Computed values

Within DFT (LDA), polar orthorhombic (Pca21) ZrO2 with Lu on 6.25% of the cation sites and Nb on 6.25% of the cation sites (stress-free, one quasi-random Zr28Lu2Nb2O64 cell, single domain, axis 1 the long one and 3 along the polarization as counted from fluorite) (remark: not checked against measurements) is found to have an elastic constant C44 of 85 GPa, an elastic constant C55 of 91 GPa and an elastic constant C66 of 128 GPa.
polar orthorhombic (Pca21) ZrO2 with La on 6.25% of the cation sites, Al on 6.25% of the cation sites and compensating vacancies on 3.12% of the O sites (stress-free, one quasi-random Zr28La2Al2O62 cell, single domain, axis 1 the long one and 3 along the polarization as counted from fluorite) was studied in r2SCAN+rVV10 (remark: not checked against measurements; the polar phase is strongly distorted), where its elastic constant C44 equals 60 GPa, its elastic constant C55 equals 52 GPa and its elastic constant C66 equals 80 GPa.
Within r2SCAN+rVV10, Hf₀.₅Zr₀.₅O₂ (Pca2₁) doped with Si at 6.25% of the cation sublattice ((111)-oriented film, ε = -1% (biaxial), one Hf₁₅Zr₁₅Si₂O₆₄ special quasirandom structure, monodomain, x1 along the long cell axis, x3 along P referenced to fluorite) (remark: not checked against measurements) is found to have an elastic constant C44 of 84 GPa, an elastic constant C55 of 53 GPa and an elastic constant C66 of 105 GPa.
polar orthorhombic (Pca21) Hf0.5Zr0.5O2 ((001) film at 0% biaxial strain, one quasi-random Hf16Zr16O64 cell, single domain, axis 1 the long one and 3 along the polarization as counted from fluorite) was studied in DFT (r2SCAN) (remark: not checked against measurements), where its elastic constant C44 equals 92 GPa, its elastic constant C55 equals 89 GPa and its elastic constant C66 equals 130 GPa.
Within DFT (PBEsol), polar orthorhombic (Pca21) HfO2 with uncompensated vacancies on 1.56% of the O sites ((001) film at +2% biaxial strain, Hf32O63 cell, single domain, axis 1 the long one and 3 along the polarization as counted from fluorite) (remark: not checked against measurements) is found to have an elastic constant C44 of 86 GPa, an elastic constant C55 of 76 GPa and an elastic constant C66 of 112 GPa.
polar Pca2₁ Hf₀.₅Zr₀.₅O₂ containing Lu on 6.25% of cation sites together with compensating O-site vacancies on 1.56% of O sites ((001)-oriented film, ε = +2% (biaxial), one Hf₁₅Zr₁₅Lu₂O₆₃ special quasirandom structure, monodomain, x1 along the long cell axis, x3 along P referenced to fluorite) was studied in DFT (PBEsol) (remark: not checked against measurements), where its elastic constant C44 equals 77 GPa, its elastic constant C55 equals 63 GPa and its elastic constant C66 equals 94 GPa.
Within DFT (LDA), polar orthorhombic (Pca21) HfO2 with La on 6.25% of the cation sites and Ta on 6.25% of the cation sites (stress-free, one quasi-random Hf28La2Ta2O64 cell, single domain, axis 1 the long one and 3 along the polarization as counted from fluorite) (remark: not checked against measurements) is found to have an elastic constant C44 of 92 GPa, an elastic constant C55 of 93 GPa and an elastic constant C66 of 132 GPa.
ZrO₂ (Pca2₁) doped with Ce at 6.25% of the cation sublattice ((001)-oriented film, ε = -2% (biaxial), one Zr₃₀Ce₂O₆₄ special quasirandom structure, monodomain, x1 along the long cell axis, x3 along P referenced to fluorite) was studied in DFT (PBEsol) (remark: not checked against measurements), where its elastic constant C44 equals 82 GPa, its elastic constant C55 equals 89 GPa and its elastic constant C66 equals 131 GPa.
Within DFT (LDA), polar Pca2₁ ZrO₂ containing Mg on 3.12% of cation sites together with compensating O-site vacancies on 1.56% of O sites ((001)-oriented film, ε = -3% (biaxial), one Zr₃₁MgO₆₃ special quasirandom structure, monodomain, x1 along the long cell axis, x3 along P referenced to fluorite) (remark: not checked against measurements) is found to have an elastic constant C44 of 79 GPa, an elastic constant C55 of 95 GPa and an elastic constant C66 of 138 GPa.
Within hybrid DFT (HSE06), polar orthorhombic (Pca21) HfO2 with Mg on 9.38% of the cation sites and compensating vacancies on 4.69% of the O sites (stress-free, one quasi-random Hf29Mg3O61 cell, single domain, axis 1 the long one and 3 along the polarization as counted from fluorite) (remark: not checked against measurements) is found to have an elastic constant C44 of 67 GPa, an elastic constant C55 of 62 GPa and an elastic constant C66 of 90 GPa.
polar orthorhombic (Pca21) HfO2 with La on 6.25% of the cation sites and compensating vacancies on 1.56% of the O sites ((111) film at -2% biaxial strain, one quasi-random Hf30La2O63 cell, single domain, axis 1 the long one and 3 along the polarization as counted from fluorite) was studied in DFT (r2SCAN) (remark: not checked against measurements), where its elastic constant C44 equals 90 GPa, its elastic constant C55 equals 81 GPa and its elastic constant C66 equals 117 GPa.
Within DFT (r2SCAN), polar orthorhombic (Pca21) HfO2 with Ce on 25% of the cation sites (stress-free, one quasi-random Hf24Ce8O64 cell, single domain, axis 1 the long one and 3 along the polarization as counted from fluorite) (remark: not checked against measurements) is found to have an elastic constant C44 of 80 GPa, an elastic constant C55 of 70 GPa and an elastic constant C66 of 101 GPa.
Within r2SCAN+rVV10, ferroelectric orthorhombic (Pca2_1) ZrO₂ with 1.56% uncompensated oxygen vacancies (per O site) (Zr₃₂O₆₃ supercell, +2% biaxial strain in the (001) film plane, monodomain, long axis in direction 1 and fluorite-referenced polarization in direction 3) (remark: not checked against measurements) is found to have an elastic constant C44 of 82 GPa, an elastic constant C55 of 73 GPa and an elastic constant C66 of 104 GPa.
Within DFT (LDA), polar Pca2₁ ZrO₂ containing Sc on 6.25% of cation sites together with compensating O-site vacancies on 1.56% of O sites ((001)-oriented film, ε = +3% (biaxial), one Zr₃₀Sc₂O₆₃ special quasirandom structure, monodomain, x1 along the long cell axis, x3 along P referenced to fluorite) (remark: not checked against measurements) is found to have an elastic constant C44 of 74 GPa, an elastic constant C55 of 63 GPa and an elastic constant C66 of 89 GPa.
Within DFT (LDA), polar orthorhombic HfO₂ (space group Pca2_1) with 6.25% of the cations replaced by La and 6.25% by Nb (0 GPa, Hf₂₈La₂Nb₂O₆₄ quasirandom supercell, single configuration, single domain, 1-axis on the long axis, 3-axis on the polarization vector as defined from cubic fluorite) (remark: not checked against measurements) is found to have an elastic constant C44 of 90 GPa, an elastic constant C55 of 92 GPa and an elastic constant C66 of 131 GPa.
Within DFT (LDA), polar Pca2₁ HfO₂ containing Mg on 3.12% of cation sites together with compensating O-site vacancies on 1.56% of O sites ((001)-oriented film, ε = -3% (biaxial), one Hf₃₁MgO₆₃ special quasirandom structure, monodomain, x1 along the long cell axis, x3 along P referenced to fluorite) (remark: not checked against measurements) is found to have an elastic constant C44 of 92 GPa, an elastic constant C55 of 106 GPa and an elastic constant C66 of 152 GPa.
Within DFT (PBEsol), polar orthorhombic (Pca21) Hf0.5Zr0.5O2 with Gd on 12.5% of the cation sites, Ti on 6.25% of the cation sites and compensating vacancies on 3.12% of the O sites (stress-free, one quasi-random Hf13Zr13Gd4Ti2O62 cell, single domain, axis 1 the long one and 3 along the polarization as counted from fluorite) (remark: not checked against measurements; the polar phase is strongly distorted) is found to have an elastic constant C44 of 70 GPa, an elastic constant C55 of 63 GPa and an elastic constant C66 of 82 GPa.
polar orthorhombic (Pca21) Hf0.5Zr0.5O2 with Ce on 6.25% of the cation sites ((001) film at -3% biaxial strain, one quasi-random Hf15Zr15Ce2O64 cell, single domain, axis 1 the long one and 3 along the polarization as counted from fluorite) was studied in DFT (r2SCAN) (remark: not checked against measurements), where its elastic constant C44 equals 94 GPa, its elastic constant C55 equals 100 GPa and its elastic constant C66 equals 150 GPa.
polar Pca2₁ Hf₀.₅Zr₀.₅O₂ containing Ca on 6.25% of cation sites together with compensating O-site vacancies on 3.12% of O sites ((111)-oriented film, ε = +2% (biaxial), one Hf₁₅Zr₁₅Ca₂O₆₂ special quasirandom structure, monodomain, x1 along the long cell axis, x3 along P referenced to fluorite) was studied in DFT (LDA) (remark: not checked against measurements), where its elastic constant C44 equals 73 GPa, its elastic constant C55 equals 63 GPa and its elastic constant C66 equals 90 GPa.
Within DFT (r2SCAN), polar orthorhombic (Pca21) HfO2 with Gd on 12.5% of the cation sites, Ge on 6.25% of the cation sites and compensating vacancies on 3.12% of the O sites (stress-free, one quasi-random Hf26Gd4Ge2O62 cell, single domain, axis 1 the long one and 3 along the polarization as counted from fluorite) (remark: not checked against measurements) is found to have an elastic constant C44 of 67 GPa, an elastic constant C55 of 61 GPa and an elastic constant C66 of 90 GPa.
Hf₀.₅Zr₀.₅O₂ (Pca2₁) doped with Ce at 9.38% of the cation sublattice (0 GPa, Zr₁₅Hf₁₄Ce₃O₆₄ quasirandom supercell, single configuration, single domain, 1-axis on the long axis, 3-axis on the polarization vector as defined from cubic fluorite) was studied in DFT (r2SCAN) (remark: not checked against measurements), where its elastic constant C44 equals 85 GPa, its elastic constant C55 equals 79 GPa and its elastic constant C66 equals 116 GPa.
Within DFT (LDA), polar orthorhombic (Pca21) Hf0.5Zr0.5O2 with Er on 6.25% of the cation sites and compensating vacancies on 1.56% of the O sites (stress-free, one quasi-random Hf15Zr15Er2O63 cell, single domain, axis 1 the long one and 3 along the polarization as counted from fluorite) (remark: not checked against measurements) is found to have an elastic constant C44 of 85 GPa, an elastic constant C55 of 86 GPa and an elastic constant C66 of 122 GPa.
Within hybrid DFT (HSE06), HfO₂ in the polar orthorhombic Pca2_1 structure with La replacing 12.5% and Ti replacing 6.25% of the cations, charge-balanced by vacancies on 3.12% of the O sites (0 GPa, Hf₂₆La₄Ti₂O₆₂ quasirandom supercell, single configuration, single domain, 1-axis on the long axis, 3-axis on the polarization vector as defined from cubic fluorite) (remark: not checked against measurements; the polar phase is strongly distorted) is found to have an elastic constant C44 of 74 GPa, an elastic constant C55 of 24 GPa and an elastic constant C66 of 77 GPa.
polar orthorhombic (Pca21) ZrO2 with N on 1.56% of the anion sites and F on 1.56% of the anion sites (zero stress, Zr₃₂O₆₂NF supercell, single domain, axis 1 ∥ long axis, axis 3 ∥ P (fluorite reference)) was studied in DFT (PBEsol) (remark: not checked against measurements), where its elastic constant C44 equals 81 GPa, its elastic constant C55 equals 84 GPa and its elastic constant C66 equals 118 GPa.